Calculated properties

We ran PBEsol on Mg6SO3Se2 (space group P1) (at 6 GPa) and found that its average high-frequency dielectric constant is 4.818 and its n_avg (long-wavelength limit, mean over directions) is 2.195. When MgB2GeO6 (space group R-3) is calculated with HLE16, the average high-frequency dielectric constant is 2.934, the n_avg (long-wavelength limit, mean over directions) is 1.713 and the birefringence n_∥ − n_⊥ relative to the optic axis is -0.148.